1. RbAsSe3 (P21): r2SCAN+rVV10 effective electron mass at 19° to the a* axis 0.36 m_0, effective mass of electrons along the crystallographic b axis 0.45 m_0, electron effective mass along a direction 19° from [001] 1.1 m_0
2. Ir4MoTi5 (P4/mmm): r2SCAN meta-GGA volume-normalized absorption cross section of a small nanosphere in water (400–700 nm) 10 μm²/μm³, volume-normalized absorption cross section of a small nanosphere in water (700–1350 nm) 4.5 μm²/μm³
3. ordered SnSe0.5S0.5 (Pmn2_1): r2SCAN+rVV10 VBM-referenced center of mass of the occupied S 3p partial DOS -3.24 eV
4. Br2CdI2In2 (C2/m): HSE06 hybrid DFT calculated band gap E_g 2.3 eV
5. MgHg4S5 (P3m1): r2SCAN+rVV10 m_h* (ab plane) 0.72 m_0
6. As2BaPb2 (R-3m): r2SCAN+rVV10 Ba 5p orbital occupancy per atom 6.0, E_F-referenced center of mass of the occupied Ba 5p partial DOS -13.76 eV, Pb 6s orbital occupancy per atom 1.8, E_F-referenced center of mass of the occupied Pb 6s partial DOS -8.31 eV, Pb 6p orbital occupancy per atom 2.0, As 4s orbital occupancy per atom 1.7
7. Ti6SnN (R-3m), 119Sn Mössbauer spectrum: r2SCAN meta-GGA δ_IS (Sn, rel. to CaSnO3 or SnO2) 1.53 mm/s, Mössbauer quadrupole splitting of tin -0.69 mm/s, V_zz at the Sn nucleus 8.34 ×10²¹ V/m², Sn quadrupolar asymmetry parameter η_Q 0.00
8. CdCl6PmTl (P-31c): r2SCAN+rVV10 formation enthalpy -1.9 eV atom⁻¹
9. Hf2Rh9Ti (P4/mmm): r2SCAN meta-GGA absorptive part of the interband relative permittivity at 0.5 eV 40, absorptive part of the interband relative permittivity at 0.75 eV 34, absorptive part of the interband relative permittivity at 1 eV 55, absorptive part of the interband relative permittivity at 1.25 eV 47, absorptive part of the interband relative permittivity at 1.5 eV 37, absorptive part of the interband relative permittivity at 2 eV 26
10. CoO8RaS2 (P-1): r2SCAN+U distance to the convex hull 20 meV atom⁻¹, volumetric mass density 4.57 g/cm^3, SOC-corrected formation energy -2.012 eV atom⁻¹
11. Ba8N2S (C2/m): r2SCAN+rVV10 11 component of the elastic stiffness tensor in Voigt notation 12.7 GPa, 12 component of the elastic stiffness tensor in Voigt notation 8.4 GPa, 13 component of the elastic stiffness tensor in Voigt notation 5.0 GPa, 22 component of the elastic stiffness tensor in Voigt notation 11.6 GPa, 23 component of the elastic stiffness tensor in Voigt notation 6.7 GPa, 33 component of the elastic stiffness tensor in Voigt notation 13.9 GPa
12. Cl6MnTlV (C2): r2SCAN+U+rVV10 VB effective density of states at 300 K 8.4e+19 cm^-3, energy offset ΔE to the next same-spin valence band 0.09 eV, energy spacing ΔE between the α- and β-spin valence-band tops 0.48 eV
13. ordered MgTe0.5Se0.5 (R3m): r2SCAN with spin–orbit coupling valence-band spin splitting Δ_v 0.00 meV, spin-orbit-induced spin splitting in the conduction band 0.00 meV
14. Al2S3 (C2/m): r2SCAN meta-GGA mean Bader charge on aluminum atoms 2.36 e, mean Bader charge on sulfur atoms -1.57 e
15. OsSi2 (osmium disilicide) (Cmce): r2SCAN meta-GGA calculated minimum direct energy gap 1.21 eV, calculated E_g (with SOC) 1.08 eV [experimental value: band gap = 1.4 eV (β-FeSi2 type, orthorhombic, 300 K, indirect)]
16. Mn3NdO12V4 (R-3): r2SCAN+U ab-plane effective electron mass 3.0 m_0, electron effective mass m_e* along the c direction 2.2 m_0
17. Cu8K3S4Te2 (C2/m): r2SCAN meta-GGA K 3p orbital occupancy per atom 6.0, E_F-referenced center of mass of the occupied K 3p partial DOS -14.67 eV, Cu 3d orbital occupancy per atom 9.8, E_F-referenced center of mass of the occupied Cu 3d partial DOS -2.59 eV, Te 5s orbital occupancy per atom 1.8, E_F-referenced center of mass of the occupied Te 5s partial DOS -11.91 eV
18. Cl8Cs2Hg3 (C2/m): r2SCAN+rVV10 mean Bader basin volume V_Bader of Cs 37.3 Å³, mean Bader basin volume V_Bader of Hg 23.3 Å³, mean Bader basin volume V_Bader of Cl 32.4 Å³
19. Br6LaSnTl (P-31c): r2SCAN with spin–orbit coupling valence-band spin splitting Δ_v 0.00 meV, valence-band spin-splitting strength α_v 0.00 eV Å, spin-orbit-induced spin splitting in the conduction band 0.00 meV, conduction-band spin-splitting constant α 0.00 eV Å
20. CuFeHf2 (Fm-3m): r2SCAN meta-GGA N(E_F) 0.66 per eV per atom
21. Cs2GdHoSe4 (P-3m1): HSE06 hybrid DFT (remark: 4f levels left out) calculated minimum direct energy gap 2.65 eV
22. Fe4Ga3GeRu8 (R-3m): r2SCAN meta-GGA average volume per atom 13 A^3/atom
23. Ag2ZnAlF7 (Imma): r2SCAN meta-GGA F 2p orbital occupancy per atom 5.7, VBM-referenced center of mass of the occupied F 2p partial DOS -4.25 eV
24. TaNb14Pd (Cmmm): r2SCAN meta-GGA 44 component of the elastic stiffness tensor in Voigt notation 60.6 GPa, 55 component of the elastic stiffness tensor in Voigt notation 30.7 GPa, 66 component of the elastic stiffness tensor in Voigt notation 25.0 GPa